We ran PBEsol on the band of the scissor of PH2 bonded to Si (one mode per cell) at the reacting site after the step PH3(g) → PH2* + H* (at an adatom and the nearest rest atom (bare Si and bare Si)) on clean Si(111)-2×2 with adatoms (1.5 nm² cell) (remark: the product may have lower forms) and found that its harmonic wavenumber is 1015 cm-1.

When the band of the symmetric C-H stretch of CH3 bonded to N (6 modes per cell) at the reacting site after the step Ge-H* + Hf(NMe2)4 → Ge-Hf(NMe2)3* + HNMe2 on H-passivated Ge(100)-2×1 surface made up of H–Ge–Ge–H dimers (simulation cell of 1.3 nm²) is calculated with PBEsol (remark: the product may have lower forms), the harmonic wavenumber (intensity-weighted mean) is 2868 cm-1.

When the B-Ti pair (B_Si–Ti_Si) in beta-Si3N4 in No. 176 (charge -1, Cs symmetry, local vibrational mode: the 3rd highest of 3, mostly of atoms other than the defect's B, in a phonon gap) is calculated with PBEsol at r2SCAN's lattice (remark: its lab check passed, but had no case like this; may lie within the host's longitudinal optical band), the harmonic wavenumber is 773 cm-1.

We ran PBEsol on the band of the O-H stretch of OH bonded to Si (one mode per cell) at the reacting site before the step O-SiH3* + H2O → O-SiH2(OH)* + H2 (earlier: SiH3(NiPr2) binds at O-H and loses NiPr2 as HNiPr2) on α-cristobalite SiO2(101) surface with 4.9 single silanol groups per nm² (simulation cell of 1.6 nm²) (remark: such values missed their lab check in r2SCAN+rVV10) and found that its harmonic wavenumber is 3564 cm-1.

When As on Ga's site next to Be on Ga's site in zinc-blende GaAs in F-43m (charge -1, Cs symmetry, local vibrational mode: the highest of 3) is calculated with HSE06 at r2SCAN's lattice, the harmonic wavenumber (64-site cell, one k-point) is 470 cm-1.

When the band of the torsion of OH bonded to Mo (mixed with the bend of OH bonded to two Al; one mode per cell) at the reacting site after the step O-MoF5* + H2O → O-MoF4(OH)* + HF (earlier: MoF6 binds at O-H and loses F as HF) on hydroxylated α-Al2O3(0001) (15.3 bridging OH/nm²) (simulation cell of 1.4 nm²) is calculated with r2SCAN+rVV10 (remark: such values missed their lab check in r2SCAN+rVV10; the product may have lower forms; less sure, as it couples to atoms that were held), the harmonic wavenumber is 547 cm-1.

We ran r2SCAN on the Sn-H pair (Sn_Ga–H_i) in GaN (charge 0, Cs symmetry, local vibrational mode: the 2nd highest of 3) and found that its harmonic wavenumber is 1305 cm-1, its harmonic wavenumber (72-site cell, one k-point) is 1316 cm-1 and its harmonic wavenumber (D in place of the defect's H) is 955 cm-1.

When the band of the bend of OH bonded to two Hf (the 2nd highest in wavenumber of 5 such; one mode per cell) at the reacting site after the step O-HfCl3* + H2O → O-HfCl2(OH)* + HCl (earlier: HfCl4 binds at O-H and loses Cl as HCl) on HfO2(-111) (monoclinic, hydroxylated, terminal OH 2.3/nm², bridging OH 2.3/nm²) (simulation cell of 1.3 nm²) is calculated with PBEsol (remark: such values missed their lab check in r2SCAN+rVV10; the product may have lower forms), the harmonic wavenumber is 735 cm-1.